DFT results

With HSE06 ΔSCF on r²SCAN+rVV10 geometries, we obtain for a surface Al atom (bonded to 4 O and F, and to N of the adsorbate; 1.7 Å below the adsorbate-free surface's top heavy atom) beside intact adsorbed aniline on amorphous Al₂O₃ with 7.2 F atoms/nm² (coverage = 0.90/nm2) (remark: its lab check passed, but had no case like this; one small patch, and a learned potential made the glass; the surface is metastable, as it has a lower form; a bond of the surface opens) an Al 2p3/2 BE shift from the substrate signal of 0.31 eV.